Calculated properties

At the r2SCAN+SOC level, V3PdCu in I4mm shows a mean atomic volume of 13.2 Å³/atom.
At the GGA-PBEsol level, CsPb2F5 in I4/mmm shows a mean atomic volume of 19.4 Å³/atom.